At the PET-OMAD-S+D3(BJ) (machine-learned potential) level, In2AlGaO6 [R3] (-1.2% biaxial strain in the (0001) plane) shows an average volume per atom of 11 Å³ per atom. At the rVV10 level, hexagonal NaNbS₂ [No. 194] (remark: without LO-TO splitting) shows a highest Γ-point phonon frequency of 395 cm^-1. At the HSE06 hybrid DFT level, Ca6As2Cl3Br3 [Pmmm] (-4.5% biaxial strain in the (001) plane) shows a calculated minimum vertical band gap of 2.244 eV. At the PET-OMat-S (machine-learned potential) level, cubic NbFeBi [No. 216] (at the lattice parameters of NbFeSb) shows a polycrystalline longitudinal sound velocity of 5.187 km/s, a S-wave velocity of the polycrystalline material of 2.609 km/s and a Debye temperature ΘD from the average sound velocity of 334.6 K. According to PET-MAD-S 1.6 (machine-learned potential), hexagonal ordered Si₀.₅Ge₀.₅ [No. 194] has a GH of 32.68 GPa, an isotropic Young's modulus in the Voigt–Reuss–Hill (VRH) scheme of 86.80 GPa, an energy relative to the P3m1 phase of 485.0 meV per atom, a Hill-averaged Poisson ratio of 0.328, a polycrystalline longitudinal sound velocity of 5.205 km/s and a S-wave velocity of the polycrystalline material of 2.633 km/s. At the GLLB-SC level, Mo4S6SeTe [Pm] (remark: doubtful) shows an effective mass of electrons of 0.64 m0. At the PET-OMat-S (machine-learned potential) level, trigonal ordered Al₀.₅Ga₀.₅Bi [No. 156] shows a lowest ω_opt(Γ) (< 0 if imaginary) of 28.76 cm^-1. According to HSE06 hybrid DFT, In3AlN4 [Pm] has a calculated minimum vertical band gap of 1.447 eV. According to PW91, alpha-quartz SiO2 [P3121] (+1.2% biaxial strain in the (0001) plane) (remark: doubtful) has a harmonic mean of the directional hole effective masses of 3.342 m0. At the GGA-PBE level, orthorhombic LaCrGe₂ [No. 63] (sheared by +3.38% between the [100] and [001] axes) shows a magnetization M of 0.9 μB/atom. At the GW (G0W0 from LDA) level, HCl [I4mm] (at 4 GPa) shows a calculated minimum vertical band gap of 8.208 eV. According to GGA-PBE, monoclinic GaAlPBi [No. 6] has an average volume per atom of 27 Å³ per atom. According to PET-OMat-S (machine-learned potential), tetragonal ordered InSb₀.₅As₀.₅ [No. 121] has an E_rel (reference: P4̄m2 ordering, 33% unlike pairs) of -2.478 meV per atom. According to rigid-ion Morse (force field), monoclinic SnGeSi₂O₈ [No. 6] (P = 5 GPa) has an average volume per atom of 9 Å³ per atom. According to r2SCAN meta-GGA, monoclinic W₃MoIr₂Cu₂ [No. 6] ((010) in-plane biaxial strain of -1.5%) has a cell length a of 5.275 Å, a b-axis lattice constant of 4.494 Å, a c-axis lattice parameter of 5.424 Å, a volumetric mass density of 17.03 g/cm³, a mean nearest-neighbour distance of 2.622 Å and a shortest Cu–neighbor distance in the first coordination shell of 2.636 Å. According to r2SCAN meta-GGA, monoclinic Mg₄ZnCdO₆ [No. 6] ((001) in-plane biaxial strain of +1%) (remark: doubtful) has a harmonic mean of the directional hole effective masses of 1.675 m0.